DFT results

| Crystal | Case | Theory | Remark | Log10 of the rate of crossing the barrier in s⁻¹ (from the gas at 1 Torr, per free site, 400 °C) | Log10 of the rate of crossing the barrier in s⁻¹ (from the gas at 1 Torr, per free site, 600 °C) | Log10 of the rate of crossing the barrier in s⁻¹ (from the gas at 1 Torr, per free site, 800 °C) | Log10 of the rate of crossing the barrier in s⁻¹ (from the gas at 1 Torr, per free site, 1000 °C) | Log10 of the rate constant of crossing the barrier in s⁻¹ (from the adsorbed state, 400 °C) | Log10 of the rate constant of crossing the barrier in s⁻¹ (from the adsorbed state, 600 °C) |
|---|---|---|---|---|---|---|---|---|---|
| otherwise Br-saturated Si(001)(2×1) | reaction SiH2Cl2(g) → SiH2Cl* + Cl* (dissociative adsorption) at the two atoms of one dimer (bare Si and bare Si), 2.36 nm² cell | transition-state theory on rev-vdW-DF2//r2SCAN+rVV10 | r2SCAN+rVV10 missed its lab check on barriers | 4.0 | 3.4 | 3.1 | 2.9 | 11.2 | 11.5 |